r2SCAN+rVV10 run on Sr2US4 in Pbam, no. 55 finished: net moment = 0.29 μB/atom